Q: What does r²SCAN, for the best-conducting or the mean polarisation give for Zn<sub>2</sub>Zr<sub>4</sub>O (Fd-3m, No. 227) (remark: above a zero of ε1 at 0.55 eV that is too damped to count)?
A: The energy of the lowest-lying plasmon mode for the most conducting or the mean polarization is 15.84 eV.